DFT results

Crystal  Symmetry  System  Theory  Electron affinity [eV]
H4 N2 Sr1(110) slab  I4_1/amd  t_film = 7.7 Å  DFT (PBEsol)  1.83
ordered W0.4Mo0.6Se2  -  2D form  r2SCAN+D3(BJ)-ATM  3.92
As1 Ge1 Se1  -  phosphorus substituting for arsenic (P(As)) in a sheet, sublattice concentration 1/12  HISS  3.84
CsCrVCl6  P312  (11-20) surface, 9.3 Å film  DFT (r2SCAN)  5.03